clean Mo(110), trimethylgallium adsorbed on a full inhibitor layer of (dimethylamino)trimethylsilane (bound by SiMe3(NMe2) → SiC5H14N* + ½ H2; 2.0 per nm²), 1.54 nm² cell, gas at 10 Pa; transition-state theory on optB88-vdW//r²SCAN+rVV10 (remark: not checked against measurements; it binds more strongly between the inhibitors; rates may be too high at low temperature; with estimated vibrations); log₁₀ of the equilibrium fractional surface coverage of the undissociated molecule at 250 °C, reactions excluded -7.9